First-principles data

With r2SCAN, we obtain for an N-terminated rock-salt TaN(111) barrier layer of 7 atomic planes between fcc Ir(111) leads (listed from the bottom up, matched at 4:3:4 surface cells, strained by up to 0.7%, each crystal's close-packed rows turned from the last one's by 30° then 30°, the two leads aligned) (remark: an idealized interface; a layer is distorted or partly rebuilt) an interfacial interlayer distance at the upper TaN/Ir interface of 2.78 Å, a shortest N-Ir contact at the top Ir-on-TaN interface of 3.23 Å and a shortest Ta-Ir contact at the top Ir-on-TaN interface of 2.71 Å.